crystal, system, theory, remark, ²⁹Si a_iso [MHz], axial spin-dipolar term b of the ²⁹Si A-tensor (A∥ = a_iso + 2b) [MHz]
silicon, "substitutional tellurium impurity adjacent to a substitutional bismuth impurity, charge 0, spin 1/2, about C3v symmetry, nucleus: Si with 4 Si at 2.36 Å, 4.48 Å from the atom with the most spin, mean of 3 alike, the higher in isotropic coupling's size of 2 such", DD-PBE0 on HSE06 geometries, probably depends on the cell's size; the isotropic part lacks core polarization, -21.7, 0.12
4H-silicon carbide, "vanadium-on-silicon substitution adjacent to a phosphorus-on-silicon substitution, 4H polytype, charge +1, spin 1/2, on the quasi-cubic site of Si and the quasi-cubic site of Si, about C1 symmetry, nucleus: Si with 4 C at 1.88 to 1.90 Å, 3.13 Å from the atom with the most spin, mean of 2 alike", DD-PBE0 on HSE06 geometries, the isotropic part lacks core polarization, -20.8, -1.16